Calculations on BAs (F-43m) with Si on 6.25% of the As sites (2.3×10²¹ cm⁻³) (periodic array of neutral dopants, at the undoped r2SCAN lattice, no spin-orbit coupling) with r2SCAN (remark: not checked against measurements) yield an E_V − E_F (undoped host with the same number of holes in jellium) of 0.593 eV.

Calculations on InSb:Sn (F-43m, N_Sn = 4.5×10²⁰ cm⁻³, 3.12% of Sb sites) (periodic array of neutral dopants, at the undoped r2SCAN+rVV10 lattice, no spin-orbit coupling) with TASK on r2SCAN geometries (remark: not checked against measurements) yield a Fermi level penetration into the valence band (rigid bands of the pure host, same hole density) of 0.210 eV and a g(E_F) of the undoped host in the rigid-band model at equal hole concentration of 3.4e+21 per eV per cm³.